Crystal & Symmetry & Case & Functional & Result \\
\hline
ordered In0.5Ga0.25Al0.25Sb & R3m, rhombohedral & - & LDA & wavenumber of the lowest-lying optical phonon at the Brillouin zone centre (negative if imaginary) 30.03 cm⁻¹ \\
YSc2GaN4 & C2/m & -3.6% uniaxial strain along [001], other dimensions held & r²SCAN & electron effective mass m* 0.27 m₀ \\
Ga2AlPAs2 & I-4m2 & +1.5% uniaxial strain along [100] & r²SCAN & calculated minimum vertical band gap 1.708 eV \\
GaH2O4Y & Pm, monoclinic & -3% biaxial strain in the (001) plane & GW (G0W0@PBE) & calculated minimum vertical band gap 5.371 eV \\